Relaxed structures from a DFT study of the gas-phase ligand exchange Rh(CH2CHCH2)(CO)2 + Ga(CH3)3 → Rh(CH3)(CO)2 + Ga(CH2CHCH2)(CH3)2

They can include metastable forms and fragments. Learned potentials proposed many of the starting structures.

The reactants' complex (8 C, 1 Ga, 14 H, 2 O and 1 Rh atoms, singlet), relaxed in ωB97X-D3(BJ):
26
pbc="F F F"
Rh 0.35 1.469 0.094
C 0.802 1.297 2.203
H 1.069 2.343 2.407
H 0.107 0.837 2.909
C 1.697 0.477 1.483
H 1.579 -0.61 1.543
C 2.442 1.021 0.414
H 2.998 0.349 -0.244
H 2.829 2.045 0.489
C 0.475 1.639 -1.802
O 0.585 1.748 -2.929
C -1.477 1.968 0.327
O -2.558 2.277 0.498
Ga -0.703 -0.979 -0.493
C -2.1 -0.552 -1.841
H -2.892 0.106 -1.45
H -2.588 -1.495 -2.143
H -1.692 -0.096 -2.757
C 0.97 -1.812 -1.174
H 1.413 -1.24 -2.004
H 1.743 -1.954 -0.402
H 0.724 -2.813 -1.57
C -1.334 -1.424 1.34
H -2.025 -0.664 1.739
H -1.895 -2.374 1.294
H -0.521 -1.565 2.068
